DFT results

r²SCAN on r²SCAN+rVV10 geometries gives a surface Zr atom (bonded to 6 O and H; 1.3 Å below the adsorbate-free surface's top heavy atom) beside the adsorbed product of the step O-H* + SiH2Cl2 → O-SiH2Cl* + HCl on hydroxylated monoclinic ZrO₂(1̄11) surface (4.5 bridging OH/nm²) (coverage 0.75 per nm²) (remark: the product may have lower forms) a Bader charge on Zr in the ground state of 2.61 e and a Bader atomic charge q(Zr) in the core-hole final state, hole charge counted of 2.63 e.